DFT results

[RPBE//rev-vdW-DF2] the reaction SiClOC(CH3)(CHC(CH3)(O))* → SiOC(CH3)(CHC(CH3)(O))* + Cl* on Si-terminated NiSi2(111) (remark: not checked against measurements): reaction energy with each species adsorbed separately = -0.10 eV
[r2SCAN] a-InGaZnO4 (low density, 5.24 g/cc), Zn atom (bonded to 4 O; 3.10 Å from the defect) at interstitial H (charge +1; as a hydroxyl; nearest metals Ga at 2.5 Å, Zn at 2.7 Å, In at 2.9 Å, Ga at 3.0 Å and In at 3.0 Å) (remark: such values missed their lab check; a learned potential made the glass): QCC C_Q for Zn-67 = 26.3 MHz, EFG asymmetry parameter η = 0.08
[r²SCAN on HSE06 geometries] monoclinic HfO2 (space group P21/c), Mn on Hf's site, charge +1, spin 2, about C1 symmetry, nucleus: O with 1 Mn at 1.86 Å and 2 Hf at 2.08 Å, 1.86 Å from the atom with the most spin (remark: the ground state is unsure): ¹⁷O C_Q = -4.45 MHz, site spin magnetisation (Voronoi-cell integration) = 0.000 electrons
[LAK on r²SCAN geometries] a-Ga-Zn-O (cation ratio Ga:Zn = 2:1), Ga atom (bonded to 4 O; 3.33 Å from the defect) at an O vacancy (charge 0; the missing O was bonded to 3 Ga; nearest metals Ga at 1.4 Å, Ga at 1.6 Å, Ga at 2.3 Å, Zn at 3.2 Å and Ga at 3.3 Å) (remark: such values missed their lab check; a learned potential made the glass): ⁷¹Ga NMR quadrupolar coupling parameter C_Q = -14.9 MHz
[RPBE ΔSCF on r²SCAN+rVV10 geometries] adsorbate-free Cu (111) facet, N atom (bonded to C) of intact adsorbed CN, surface coverage 1.14 nm⁻² (remark: its lab check passed, but had no case like this): E_B(N 1s) (E_F = 0, calibrated to one experimental line) = 396.44 eV
[rev-vdW-DF2 on r²SCAN+rVV10 geometries] amorphous phase of Al2O3, reaction Al-O + H2 → Al-H + H-O of one molecule with one Al-O bond, one representative bond, d(Al–O) = 1.83 Å, forming ∠Al–O–Al = 98° and 107°, attacked Al bound to 5 O, leaving O to 3 Al (remark: not checked against measurements; a learned potential made the glass; the search is unsure in glasses with a metal): encounter complex energy relative to the infinitely separated molecule and glass = 1.20 eV
[DD-RSH-CAM] 3C-SiC (space group F-43m), Hf on C's site (remark: a charge may not be stable): free-to-bound emission linewidth at room temperature (hole capture in charge state +1) = 0.39 eV
[r²SCAN+rVV10//rev-vdW-DF2] the reaction Rh(CH3C(O)CHC(CH2)O)(acac)2* → Rh(acac)2* + CH3C(O)CHC(CH2)O* on Rh(111) precovered with 15.9 Si per nm², 1.57 nm² cell, acac: acetylacetonate (remark: the same calculation in rev-vdW-DF2 missed its lab check on clean surfaces' barriers; the saddle has no imaginary mode on a rigid slab; the saddle is mainly another motion than the bond's breaking; the slab's lower magnetic state isn't used): activation energy (E_a) relative to the adsorbed reactant state = 0.09 eV, E_TS − E(separately adsorbed products) = 2.69 eV
[r²SCAN-D4/SMD//B3LYP-D4 with no outer waters] aqueous conversion of [W(OH)5(H2O)]⁻ (distorted octahedral, triplet) to [WO(OH)3]⁻ (square planar, singlet), H₂O(l) used to balance the equation (remark: not checked against measurements): standard ΔG at 25 °C = -7.7 kJ mol⁻¹
[transition-state theory on rev-vdW-DF2//r²SCAN+rVV10] amorphous SiO2 with 4.1 OH/nm², isopropoxodimethylaluminium adsorbed on a full inhibitor layer of (dimethylamino)trimethylsilane (bound by SiMe3(NMe2) + H* → SiC3H9* + C2H7N; 2.8 per nm²), less one molecule per cell,, 1.45 nm² periodic slab model (remark: not checked against measurements; one patch of a glass that a learned potential made; the slab has a lower form; with estimated vibrations): Arrhenius E_a for molecular desorption at 250 °C = 0.88 eV, log10[k_des,mol (s⁻¹)] at 150 °C = 9.5, log10[k_des,mol (s⁻¹)] at 250 °C = 11.5, log10[k_des,mol (s⁻¹)] at 350 °C = 12.8
[HSE06 on r²SCAN geometries] amorphous indium gallium zinc oxide with an atomic ratio of In:Ga:Zn = 3:2:1, O atom (bonded to 2 In and 2 Ga; 3.64 Å from the defect) at an O vacancy (charge +2; the missing O was bonded to 2 In and 1 Ga; nearest metals In at 2.2 Å, Ga at 2.3 Å, In at 2.6 Å, In at 3.0 Å and Ga at 3.4 Å) (remark: such values missed their lab check; a learned potential made the glass): C_Q(¹⁷O) = 3.12 MHz
[RPBE//rev-vdW-DF2] adsorbed C atom on CO-precovered Ru(0001), CO precoverage 5.9 × 10¹⁴ cm⁻², periodic surface cell of 1.02 square nanometres (remark: the same calculation in rev-vdW-DF2 missed its lab check on clean surfaces): formation energy w.r.t. CH4(g) + H2(g) = 1.66 eV, change in adsorbate binding energy from the clean surface (positive = weakened, negative = strengthened) = 0.21 eV